[HSE06 on r²SCAN geometries] amorphous InGaZnO4, In atom (neighbours O at 2.06, 2.10, 2.18, 2.21 and 2.24 Å; nearest metal Ga at 3.13 Å; 5.1 Å from the defect) at an O vacancy holding two H (charge +1; as one H on metal and a hydroxyl; the missing O was bonded to 1 In and 2 Ga; nearest metals Ga at 2.0 Å, Ga at 2.2 Å, In at 2.3 Å, Zn at 2.9 Å and Zn at 3.0 Å) (remark: a learned potential made the glass; it may ionize in a larger cell; this form is never the stable one in HSE06): Ns↑ − Ns↓ in the atom's PAW sphere = 0.010 electrons, p-electron spin moment of the atom within its PAW sphere = 0.003 electrons, atomic d spin population ρd within the PAW radius = 0.001 electrons